Simulation summary

TiN(111), with a full layer of NH in the places of the next N, surface Ti atom (bonded to 3 N, and to F of the adsorbate; 0.7 Å above the adsorbate-free surface's top heavy atom) beside adsorbed atomic F, coverage 1.08 per nm² by r²SCAN+rVV10 (remark: an idealized termination; a bond of the surface opens) → d_Ti-N 1.91 angstrom, Ti–F(ads) bond length 1.79 angstrom
a-InGaZnO4 containing one V_O (cooling rate = 270 K/ps), mean over sites by HSE06 (relaxed in HSE06) + transition-state theory with r²SCAN prefactors (remark: a learned potential made the glass; not checked against measurements; leaves out hops that are too fast for the theory, which lowers the mean) → common logarithm of the vacancy jump frequency in s⁻¹ over the lowest barrier, charge state +2, at 100 °C 3.9, common logarithm of the vacancy jump frequency in s⁻¹ over the lowest barrier, charge state +2, at 250 °C 6.4
N2H4(ad) → 2 NH2(ad) on Ru(0001) (CH3 precoverage: 5.9 nm⁻²), 1.02 nm² cell by r²SCAN+rVV10//rev-vdW-DF2 (remark: the same calculation in rev-vdW-DF2 missed its lab check on clean surfaces' barriers; any barrier to entering the layer is left out) → TS energy vs. gas-phase reactant -1.04 eV
fluorite calcium fluoride, interstitial Ni diffusion, path: the lowest for long-range travel, charge +2 by HSE06 hybrid DFT (remark: a rival form or path lies close; the supercell may bias an open shell's anisotropy; not checked against measurements) → lowest eigenvalue of the saddle-point elastic dipole tensor relative to the orientation-averaged ground state (positive for lattice expansion) -0.5 eV, intermediate principal value of the saddle-point elastic dipole tensor relative to the orientation-averaged ground state (positive = expansive) 5.0 eV, largest principal value of the saddle-point elastic dipole tensor relative to the orientationally averaged ground-state dipole tensor (positive for lattice expansion) 15.2 eV
NbBr5 adsorbed on Si-terminated NbSi2(10-12) precovered with 3.3 N(CH3)2 per nm², 1.53 nm² cell by r²SCAN+rVV10//rev-vdW-DF2 (remark: the same calculation in rev-vdW-DF2 missed its lab check on clean surfaces; the layer rearranges into a higher form than its reference, and a lower one may exist; it may split as it lands; an adsorbed state may be short-lived; the search may have missed a lower arrangement of the layer) → ΔΔE_ads vs. clean surface (positive = weaker binding) 1.01 eV
hydroxylated monoclinic ZrO2(-111), with 4.5 bridging OH per nm², surface Zr atom (bonded to 6 O, and to N of the adsorbate; 1.6 Å below the adsorbate-free surface's top heavy atom) beside intact adsorbed 1,2,4-triazole, coverage 0.75 per nm² by r²SCAN+rVV10 → min. Zr-O bond distance 2.05 angstrom, max. Zr-O bond distance 2.34 angstrom, Zr–N(ads) bond length 2.42 angstrom
OH-terminated α-cristobalite SiO2(101) with 4.9 single Si-OH groups per nm², band of the C-C stretch of CH bonded to two C and Ru (mixed with the bend of CH bonded to two C and Ru; the higher in wavenumber of 2 such; 2 modes per cell) at the reacting site before the step O-Ru(C5H5)* + H2O → O-Ru(OH)* + CpH (earlier: RuCp2 binds at O-H and loses Cp as CpH), 1.6 nm² cell by r²SCAN+rVV10 → average bond length for the stretching mode 1.436 angstrom, bond-parallel Cartesian force constant k∥ between the two bonded atoms 27.5 eV/Å², participation of the named motion in the band 80 %
beta-Ga2O3 (space group C2/m), C on O's site next to Ge on Ga's site, charge 0, spin 1/2, on the Ga site with 4 O at a mean 1.84 Å and the O site with 3 Ga at a mean 1.87 Å, about C1 symmetry, nucleus: Ga with 1 C at 1.93 Å and 5 O at 1.97 to 2.20 Å, 1.93 Å from the atom with the most spin by PBEsol on HSE06 geometries → e²qQ/h for ⁶⁹Ga -50.0 MHz, local spin population from Voronoi analysis 0.004 electrons
SiH2CH3 adsorbed on Ni-terminated δ-Ni2Si(100) (axes b < a < c) precovered with 13.4 Si per nm², 1.05 nm² cell by r²SCAN+rVV10//rev-vdW-DF2 (remark: the same calculation in rev-vdW-DF2 missed its lab check on clean surfaces; the surface itself rearranges) → E_f [CH4(g)/SiH4(g)/H2(g) reference] -1.00 eV, ΔΔE_ads vs. clean surface (positive = weaker binding) 1.05 eV
a-InZnO (In:Zn = 5:1), O atom (bonded to 4 In; 2.78 Å from the defect) at an O vacancy holding two H (charge 0; as two H on metals; the missing O was bonded to 2 In and 1 Zn; nearest metals Zn at 1.9 Å, In at 2.2 Å, In at 2.4 Å, Zn at 3.2 Å and In at 3.4 Å) by LAK on r²SCAN geometries (remark: such values missed their lab check; a learned potential made the glass; the structure isn't a minimum in HSE06) → ¹⁷O QCC (C_Q) 1.67 MHz
rutile TiO2 (space group P42/mnm), vacancy of Ti, net spin 2 μB at charge 0 and 1 μB at charge -1 by r²SCAN + one-dimensional multiphonon theory with HSE06 coupling (remark: one charge is never the lowest (negative U); one vibration describes it poorly; depends on the cell's size; the host also self-traps holes; from an extrapolated curve; other routes probably dominate; such values missed their lab check badly, and real capture can be far faster) → direct MPE hole capture cross section at 300 K (initial charge -1) 3.7e-16 cm²
bare GaAs (110) substrate, N atom (bonded to 2 C and Zr; one of 2 alike) of intact adsorbed ZrCp(NMe2)3, coverage 0.74 per nm² by r²SCAN ΔSCF on r²SCAN+rVV10 geometries (remark: its lab check passed, but had no case like this) → N 1s core-level binding energy (CLBE, from the surface's pre-adsorption vacuum level, aligned to one measured peak) 402.85 eV
amorphous phase of In-Ga-Zn-O with 4:2:3 cation stoichiometry, Zn atom (bonded to 3 O and 1 H; to 4 O without the defect; 2.13 Å from the defect) at an O vacancy with one H 2.7 Å away (charge -1; as H on metal; the missing O was bonded to 1 In, 1 Ga and 1 Zn; the metals nearest to the vacant site are Zn at 1.8 Å, In at 1.8 Å, In at 2.8 Å, In at 2.9 Å and Ga at 3.1 Å) by r2SCAN meta-GGA (remark: not checked against measurements; a learned potential made the glass; metals trap two of the electrons, and in HSE06 such forms are almost never as stable as charge +1; without the cell's charged background, about 0.2 eV higher per unit of positive charge; with the core hole its sign may differ) → initial-state Zn 1s core-level binding energy shift relative to the Zn average in the defect-free film 0.48 eV, ΔEB(Zn 1s, initial state) with respect to the same site in the defect-free cell 0.52 eV
clean amorphous Al2O3 surface, ligand transfer O* + SF4 → O-SF3* + F*, which hands F to a top Al atom (originally bonded to 3 O), 1.11 nm² cell by r²SCAN+rVV10 (remark: one patch of a glass that a learned potential made) → ZPE(product) − ZPE(separated reactants) 0.03 eV
elementary reaction MoBr4* → MoBr3* + Br* on Si-terminated MoSi2(112) (tetragonal phase) at a preadsorbed Si coverage of 16.9 nm⁻², 1.24 nm² cell by optB88-vdW//rev-vdW-DF2 (remark: the same calculation in rev-vdW-DF2 missed its lab check on clean surfaces' barriers; the layer has a lower arrangement that the search missed; the saddle has no imaginary mode on a rigid slab; the surface itself rearranges; counts from the reactant's rearranged layer; the clean surface's value is doubtful) → transition-state destabilization relative to the clean surface, both energies referenced to the gas (positive = less stable) -0.03 eV
clean (110) surface of molybdenum, O atom (bonded to C, and to 3 Mo of the surface) of intact adsorbed Ru(acac)3, coverage 0.65 per nm² by r²SCAN on r²SCAN+rVV10 geometries (remark: partly dissociated, with a bond stretched by over 18%; at best metastable, as a reacted form is lower) → initial-state Bader charge of O (no core hole) -1.18 e, final-state Bader charge of O, including the core-hole charge -0.77 e, adsorbate's uptake of Bader electrons in response to core ionisation (overstates the charge transfer) 0.73
clean Si(001)-2×1, strained by +3.0% in its plane, neutral N atom on Si's site, 2.51 nm² cell by rev-vdW-DF2//r²SCAN+rVV10 (remark: r2SCAN+rVV10 missed its lab check; a bare dimer is flat rather than buckled in some state; includes a rearrangement of the surface; its electronic state is in doubt; on this stretched face a flat dimer may be lower) → segregation energy from the ninth to the third atomic layer (between the dimer rows), negative if favourable -0.04 eV
Co deposition on the (0001) face of Co via thermal ALD half-cycles of Co(acac)2 and (CH3)3CNH2, doses: 10 Pa for 2 s then 100 Pa for 10 s, with 5 s purges, acac: acetylacetonate by a mean-field microkinetic model on RPBE//rev-vdW-DF2 (worse than guessing on published processes) (remark: this model missed its lab check; the model has no sink for the precursor's carbon, so any that stays limits growth; saturation is unsure, as dense layers rebuild the surface; no growth of Co; that may be false, as this functional puts deposition too far uphill) → net Co growth per cycle at 100 °C 0.00 atoms/nm², net Co growth per cycle at 200 °C 0.00 atoms/nm², net Co growth per cycle at 300 °C 0.00 atoms/nm², net Co growth per cycle at 400 °C 0.00 atoms/nm²
bare (0001)-oriented β-Si3N4 surface, band of the C-C stretch of CH3 bonded to C (mixed with the N-C stretch of CH2 bonded to C and N; the 3rd highest in wavenumber of 3 such; one mode per cell) at the reacting site after the step Hf(NEtMe)4 → Hf(NEtMe)3* + NEtMe*, 1.5 nm² cell by r²SCAN+rVV10 (remark: the product may have lower forms) → average bond length for the stretching mode 1.527 angstrom, bond-parallel Cartesian force constant k∥ between the two bonded atoms 17.4 eV/Å², participation of the named motion in the band 37 %
SrF2(111), reaction Sr* + 2 F* + 2 Hacnac(g) → Sr vacancy + Sr(acnac)2(g) + 2 HF(g) (acnac = 4-iminopent-2-en-2-olate) at a top Sr atom (originally bonded to 7 F), 1.29 nm² cell by HSE06-D3(BJ)//r²SCAN+rVV10 (remark: r2SCAN+rVV10 missed its lab check on which materials etch) → overall reaction energy per atom removed 6.49 eV
α-gallium nitride, defect pair of a B dopant on a Ga site and a Sc dopant on a Ga site, charge +1, spin 1/2, about Cs symmetry by HSE06 hybrid DFT → N↑ − N↓ summed over all B atoms 0.00 electrons, N↑ − N↓ summed over all Ga atoms -0.01 electrons, N↑ − N↓ summed over all N atoms 1.02 electrons, N↑ − N↓ summed over all Sc atoms 0.00 electrons
4H-silicon carbide (space group P6_3mc, #186), defect pair of antisite C on the Si sublattice and a vacant Si site, 4H polytype, charge -2, Cs symmetry, local vibrational mode: the 4th highest of 4 found about its light atoms, in a phonon gap by r2SCAN meta-GGA (remark: the ground state's spin is unsure; further local modes may be missing) → modal kinetic energy fraction (one C at 1.71 Å from the defect C) 0.22, fractional contribution of the defect's carbon atom to the kinetic energy of the mode 0.16, modal kinetic energy fraction (one C at 1.57 Å from the defect C) 0.10, modal kinetic energy fraction (one C at 1.69 Å from the defect C) 0.03
aqueous-phase Si-N cleavage by HF + HCl in Si(NH2)F2-NHSiH3 (SiN cluster model), 3 further explicit waters, etchant at 1 mol/L, its parts already together, associative path by PBE0-D3(BJ)/SMD//B3LYP-D4 (remark: this method missed its lab check; the change with temperature is unreliable; probably overstates the barrier, as another protonated group would leave first; ωB97M-V's Si-N barriers are far below those from measured etch rates) → base-10 logarithm of the per-bond Eyring rate in s⁻¹ at 80 °C and a pre-associated etchant concentration of 1 mol L⁻¹ 4.6
bare Si(111), with adatoms and rest atoms (2×2), one impact of a neutral 25 eV Ar atom, incident along the normal, on a line that passes 1.28 Å from Si 1.3 Å below the top and 1.35 Å from Si 1.8 Å below the top, slab at 0 K, depths below the host's highest atom, negative above it by r²SCAN molecular dynamics (remark: one trajectory, not a mean) → PE gain (t = 330.2 fs) 10.94 eV, PE gain (t = 540.2 fs) 7.40 eV
amorphous phase of In-Ga-Zn-O with 2:1:2 cation stoichiometry, Ga atom (bonded to 5 O; 3.85 Å from the defect) at an O vacancy holding one H (charge +1; as H on metal; the missing O was bonded to 1 Ga and 3 Zn; nearest metals Zn at 2.0 Å, Zn at 2.2 Å, Ga at 2.3 Å, Zn at 2.7 Å and Zn at 3.3 Å) by HSE06 on r²SCAN geometries (remark: such values missed their lab check; a learned potential made the glass) → nuclear quadrupole coupling constant C_Q of ⁷¹Ga -14.2 MHz
reaction ScCp2Cl* → ScCp2* + Cl* on Al/Sc-terminated Al3Sc(111) precovered with 2.5 (Cp) per nm², 2.03 nm² cell by r²SCAN+rVV10//rev-vdW-DF2 (remark: the same calculation in rev-vdW-DF2 missed its lab check on clean surfaces' barriers; the surface itself rearranges) → transition-state destabilization relative to the clean surface, both energies referenced to the gas (positive = less stable) 1.00 eV
ruthenium aluminide (space group Pm-3m, #221), bound I–vacancy pair, with the vacancy on the Ru site,, I next to 7 Ru and 7 Al, one Al atom moved from its own site to a site of Ru by r2SCAN meta-GGA (remark: rough, from a coarse k-mesh) → defect relaxation volume 10.8 Å3
hydroxylated monoclinic HfO2(-111), with 2.3 terminal OH and 2.3 bridging OH per nm², band of the symmetric C-H stretch of CH3 bonded to In (2 modes per cell) at the reacting site after the step O-H* + InMe3 → O-InMe2* + CH4, 1.3 nm² cell by r²SCAN+rVV10 (remark: the product may have lower forms) → average bond length for the stretching mode 1.094 angstrom
near-interface O vacancy in SiO2/Ge(001), 4.0 Å into the amorphous SiO2 from interface 2, at a site bonded to 2 Si by TASK (remark: one site in one model; shallow levels aren't counted) → most stable charge state over the full Ge bandgap 0.00 e
the reaction WCl5(g) + 5 Zn(C2H5)2(g) → W(s) + 5 Zn(C2H5)Cl(g) + 5 C2H4(g) + 5/2 H2(g) by ωB97M(2) with measured sublimation enthalpies (remark: the same calculation in ωB97M-V missed its lab check) → ΔH(298 K) of reaction -0.87 eV
OH⁻-mediated Si–O bond scission in the SiO2 model cluster Si(OSiH3)(OH)2-OSiH3 in water, no further explicit waters, etchant at 1 mol/L, associative path by LC-ωPBE-D3(BJ)/SMD//B3LYP-D4 (remark: this method missed its lab check; with so few waters the barrier may be far off) → ΔG‡ at 25 °C (maximum rise in G from the reactants or any prior minimum) 61.3 kJ mol⁻¹, log₁₀(k_TST/s⁻¹) per bond (25 °C, [etchant] = 1 M) 2.0
the gas-phase protolysis TaI5 + (CH3)2NNH2 → Ta(CH3N(CH3)NH)I4 + HI by ωB97X-D3(BJ) → entropy of the singlet transition state for step 2 of 2 relative to the separated reactants at 298 K and 1 bar -187.2 J/(mol K), ZPE contribution to ΔH‡ referenced to infinitely separated reactants (singlet channel, step 2 of 2) -9.2 kJ mol⁻¹